Simulation summary

With r2SCAN, we obtain for SrFeAgP (space group P4/nmm) a Sr 4d projected DOS at the Fermi level (states/eV per Sr atom) of 0.35, a Fe 3d projected DOS at the Fermi level (states/eV per Fe atom) of 0.53, an Ag 4d projected DOS at the Fermi level (states/eV per Ag atom) of 0.021 and a P 3p projected DOS at the Fermi level (states/eV per P atom) of 0.082.

Calculations on hexagonal Pt3AgB (space group P-6m2, #187) with r2SCAN yield a Pt 5d projected DOS at the Fermi level (states/eV per Pt atom) of 0.35, an Ag 4d projected DOS at the Fermi level (states/eV per Ag atom) of 0.050 and a B 2p projected DOS at the Fermi level (states/eV per B atom) of 0.14.

Calculations on trigonal InHfTe2 (space group P-3m1, #164) with r2SCAN+rVV10 yield an In 5s projected DOS at the Fermi level (states/eV per In atom) of 0.044, an In 5p projected DOS at the Fermi level (states/eV per In atom) of 0.36, a Hf 5d projected DOS at the Fermi level (states/eV per Hf atom) of 0.81, a Te 5s projected DOS at the Fermi level (states/eV per Te atom) of 0.014 and a Te 5p projected DOS at the Fermi level (states/eV per Te atom) of 0.077.

With r2SCAN+rVV10, we obtain for K3Np3SnS8 (space group R-3m) a Np 6d projected DOS at the Fermi level (states/eV per Np atom) of 0.14, a Np 5f projected DOS at the Fermi level (states/eV per Np atom) of 0.88, a Sn 5s projected DOS at the Fermi level (states/eV per Sn atom) of 0.35, a Sn 5p projected DOS at the Fermi level (states/eV per Sn atom) of 0.015 and a S 3p projected DOS at the Fermi level (states/eV per S atom) of 0.16.

Calculations on orthorhombic CaRu2Al10 (space group Cmcm, #63) with r2SCAN yield a Ca 3d projected DOS at the Fermi level (states/eV per Ca atom) of 0.26, a Ru 4d projected DOS at the Fermi level (states/eV per Ru atom) of 0.41 and an Al 3p projected DOS at the Fermi level (states/eV per Al atom) of 0.22.

Calculations on orthorhombic LuTe3 (space group Cmcm, #63) with r2SCAN+rVV10 yield a Lu 5d projected DOS at the Fermi level (states/eV per Lu atom) of 0.037, a Lu 4f projected DOS at the Fermi level (states/eV per Lu atom) of 0.001, a Te 5s projected DOS at the Fermi level (states/eV per Te atom) of 0.017 and a Te 5p projected DOS at the Fermi level (states/eV per Te atom) of 0.23.

Calculations on monoclinic Sc6PtAs2S3 (space group C2/m, #12) with r2SCAN yield a Sc 3d projected DOS at the Fermi level (states/eV per Sc atom) of 0.83, a Pt 5d projected DOS at the Fermi level (states/eV per Pt atom) of 0.13, an As 4s projected DOS at the Fermi level (states/eV per As atom) of 0.003, an As 4p projected DOS at the Fermi level (states/eV per As atom) of 0.075 and a S 3p projected DOS at the Fermi level (states/eV per S atom) of 0.061.

Calculations on MgPd2Au3 (space group P-1) with r2SCAN yield a Pd 4d projected DOS at the Fermi level (states/eV per Pd atom) of 0.30 and an Au 5d projected DOS at the Fermi level (states/eV per Au atom) of 0.086.

With r2SCAN, we obtain for trigonal Rh3Zn2Ga (space group P-3m1, #164) a Rh 4d projected DOS at the Fermi level (states/eV per Rh atom) of 0.48, a Zn 3d projected DOS at the Fermi level (states/eV per Zn atom) of 0.018, a Ga 4s projected DOS at the Fermi level (states/eV per Ga atom) of 0.033 and a Ga 4p projected DOS at the Fermi level (states/eV per Ga atom) of 0.16.

With r2SCAN, we obtain for monoclinic Pt8Ga2Ge (space group C2/m, #12) a Pt 5d projected DOS at the Fermi level (states/eV per Pt atom) of 0.43, a Ga 4s projected DOS at the Fermi level (states/eV per Ga atom) of 0.052, a Ga 4p projected DOS at the Fermi level (states/eV per Ga atom) of 0.19, a Ge 4s projected DOS at the Fermi level (states/eV per Ge atom) of 0.071 and a Ge 4p projected DOS at the Fermi level (states/eV per Ge atom) of 0.14.

With r2SCAN, we obtain for Ni5Rh2Pd2 (space group P-1) a Ni 3d projected DOS at the Fermi level (states/eV per Ni atom) of 1.10, a Rh 4d projected DOS at the Fermi level (states/eV per Rh atom) of 0.87 and a Pd 4d projected DOS at the Fermi level (states/eV per Pd atom) of 0.58.

Calculations on rhombohedral In2Sn (space group R-3m, #166) with r2SCAN yield an In 5s projected DOS at the Fermi level (states/eV per In atom) of 0.085, an In 5p projected DOS at the Fermi level (states/eV per In atom) of 0.29, a Sn 5s projected DOS at the Fermi level (states/eV per Sn atom) of 0.053 and a Sn 5p projected DOS at the Fermi level (states/eV per Sn atom) of 0.34.

Calculations on tetragonal LaCu2InGe (space group P4/nmm, #129) with r2SCAN yield a La 5d projected DOS at the Fermi level (states/eV per La atom) of 0.64, a La 4f projected DOS at the Fermi level (states/eV per La atom) of 0.079, a Cu 3d projected DOS at the Fermi level (states/eV per Cu atom) of 0.12, an In 5s projected DOS at the Fermi level (states/eV per In atom) of 0.036, an In 5p projected DOS at the Fermi level (states/eV per In atom) of 0.36 and a Ge 4s projected DOS at the Fermi level (states/eV per Ge atom) of 0.021.

Calculations on tetragonal Zr2TiNbN (space group P4/mmm, #123) with r2SCAN yield a Zr 4d projected DOS at the Fermi level (states/eV per Zr atom) of 0.53, a Ti 3d projected DOS at the Fermi level (states/eV per Ti atom) of 0.53, a Nb 4d projected DOS at the Fermi level (states/eV per Nb atom) of 0.94 and a N 2p projected DOS at the Fermi level (states/eV per N atom) of 0.021.

Calculations on orthorhombic HfCo6Zn5 (space group Cmmm, #65) with r2SCAN yield a Hf 5d projected DOS at the Fermi level (states/eV per Hf atom) of 0.26, a Co 3d projected DOS at the Fermi level (states/eV per Co atom) of 0.83 and a Zn 3d projected DOS at the Fermi level (states/eV per Zn atom) of 0.026.

With r2SCAN, we obtain for tetragonal CrPd14Sn (space group P4/mmm, #123) a Cr 3d projected DOS at the Fermi level (states/eV per Cr atom) of 1.90, a Pd 4d projected DOS at the Fermi level (states/eV per Pd atom) of 1.19, a Sn 5s projected DOS at the Fermi level (states/eV per Sn atom) of 0.11 and a Sn 5p projected DOS at the Fermi level (states/eV per Sn atom) of 0.28.

With r2SCAN, we obtain for tetragonal CaMg2In9 (space group P4/mmm, #123) a Ca 3d projected DOS at the Fermi level (states/eV per Ca atom) of 0.40, an In 5s projected DOS at the Fermi level (states/eV per In atom) of 0.12 and an In 5p projected DOS at the Fermi level (states/eV per In atom) of 0.34.

Calculations on tetragonal Ti4FeRh3 (space group P4/mmm, #123) with r2SCAN yield a Ti 3d projected DOS at the Fermi level (states/eV per Ti atom) of 0.93, a Fe 3d projected DOS at the Fermi level (states/eV per Fe atom) of 0.39 and a Rh 4d projected DOS at the Fermi level (states/eV per Rh atom) of 0.41.

Calculations on hexagonal Ti6PtSe2 (space group P-62m, #189) with r2SCAN yield a Ti 3d projected DOS at the Fermi level (states/eV per Ti atom) of 0.61, a Pt 5d projected DOS at the Fermi level (states/eV per Pt atom) of 0.16 and a Se 4p projected DOS at the Fermi level (states/eV per Se atom) of 0.040.

With r2SCAN+rVV10, we obtain for Ba2InGaN (space group P21/m) a Ba 5d projected DOS at the Fermi level (states/eV per Ba atom) of 0.29, an In 5s projected DOS at the Fermi level (states/eV per In atom) of 0.017, an In 5p projected DOS at the Fermi level (states/eV per In atom) of 0.78, a Ga 4s projected DOS at the Fermi level (states/eV per Ga atom) of 0.014, a Ga 4p projected DOS at the Fermi level (states/eV per Ga atom) of 0.32 and a N 2p projected DOS at the Fermi level (states/eV per N atom) of 0.12.

With r2SCAN, we obtain for Ba2Pd6BiAs (space group R-3m) a Ba 5d projected DOS at the Fermi level (states/eV per Ba atom) of 0.36, a Pd 4d projected DOS at the Fermi level (states/eV per Pd atom) of 0.37, a Bi 6s projected DOS at the Fermi level (states/eV per Bi atom) of 0.046, a Bi 6p projected DOS at the Fermi level (states/eV per Bi atom) of 1.01, an As 4s projected DOS at the Fermi level (states/eV per As atom) of 0.067 and an As 4p projected DOS at the Fermi level (states/eV per As atom) of 0.39.

With r2SCAN, we obtain for tetragonal MgCuZn (space group P-4m2, #115) a Cu 3d projected DOS at the Fermi level (states/eV per Cu atom) of 0.064 and a Zn 3d projected DOS at the Fermi level (states/eV per Zn atom) of 0.005.

Calculations on Heusler ScNi2Ga with r2SCAN yield a Sc 3d projected DOS at the Fermi level (states/eV per Sc atom) of 0.45, a Ni 3d projected DOS at the Fermi level (states/eV per Ni atom) of 0.60, a Ga 4s projected DOS at the Fermi level (states/eV per Ga atom) of 0.041 and a Ga 4p projected DOS at the Fermi level (states/eV per Ga atom) of 0.41.

With r2SCAN, we obtain for rhombohedral Cs2Cu3AcF12 (space group R-3m, #166) a Cu 3d projected DOS at the Fermi level (states/eV per Cu atom) of 0.16, an Ac 6d projected DOS at the Fermi level (states/eV per Ac atom) of 0.001, an Ac 5f projected DOS at the Fermi level (states/eV per Ac atom) of 0.00 and a F 2p projected DOS at the Fermi level (states/eV per F atom) of 0.014.

With r2SCAN, we obtain for rhombohedral Y2AgC (space group R-3m, #166) an Y 4d projected DOS at the Fermi level (states/eV per Y atom) of 0.62, an Ag 4d projected DOS at the Fermi level (states/eV per Ag atom) of 0.036 and a C 2p projected DOS at the Fermi level (states/eV per C atom) of 0.12.

Calculations on cubic Sr3Rh4Si4 (space group I-43m, #217) with r2SCAN yield a Sr 4d projected DOS at the Fermi level (states/eV per Sr atom) of 0.31, a Rh 4d projected DOS at the Fermi level (states/eV per Rh atom) of 0.35 and a Si 3p projected DOS at the Fermi level (states/eV per Si atom) of 0.32.

Calculations on Ba2Eu2Sb2O (space group I4/mmm) with r2SCAN+rVV10 yield a Ba 5d projected DOS at the Fermi level (states/eV per Ba atom) of 0.030, a Eu 5d projected DOS at the Fermi level (states/eV per Eu atom) of 0.026, a Eu 4f projected DOS at the Fermi level (states/eV per Eu atom) of 0.27, a Sb 5s projected DOS at the Fermi level (states/eV per Sb atom) of 0.00, a Sb 5p projected DOS at the Fermi level (states/eV per Sb atom) of 0.005 and an O 2p projected DOS at the Fermi level (states/eV per O atom) of 0.010.

Calculations on hexagonal CrPd5 (space group P-62m, #189) with r2SCAN yield a Cr 3d projected DOS at the Fermi level (states/eV per Cr atom) of 1.83 and a Pd 4d projected DOS at the Fermi level (states/eV per Pd atom) of 1.14.

With r2SCAN, we obtain for cubic TiNiPdIn (space group F-43m, #216) a Ti 3d projected DOS at the Fermi level (states/eV per Ti atom) of 1.58, a Ni 3d projected DOS at the Fermi level (states/eV per Ni atom) of 0.87, a Pd 4d projected DOS at the Fermi level (states/eV per Pd atom) of 0.36, an In 5s projected DOS at the Fermi level (states/eV per In atom) of 0.027 and an In 5p projected DOS at the Fermi level (states/eV per In atom) of 0.39.

Calculations on monoclinic HfZr2Ni2Pd2As4 (space group Pm, #6) with r2SCAN yield a Hf 5d projected DOS at the Fermi level (states/eV per Hf atom) of 0.19, a Zr 4d projected DOS at the Fermi level (states/eV per Zr atom) of 0.21, a Ni 3d projected DOS at the Fermi level (states/eV per Ni atom) of 0.16, a Pd 4d projected DOS at the Fermi level (states/eV per Pd atom) of 0.059, an As 4s projected DOS at the Fermi level (states/eV per As atom) of 0.004 and an As 4p projected DOS at the Fermi level (states/eV per As atom) of 0.062.

With r2SCAN, we obtain for MgPtSi (space group Pnma) a Pt 5d projected DOS at the Fermi level (states/eV per Pt atom) of 0.22 and a Si 3p projected DOS at the Fermi level (states/eV per Si atom) of 0.39.

With r2SCAN, we obtain for orthorhombic SrNi2Si3 (space group Cmcm, #63) a Sr 4d projected DOS at the Fermi level (states/eV per Sr atom) of 0.16, a Ni 3d projected DOS at the Fermi level (states/eV per Ni atom) of 0.19 and a Si 3p projected DOS at the Fermi level (states/eV per Si atom) of 0.16.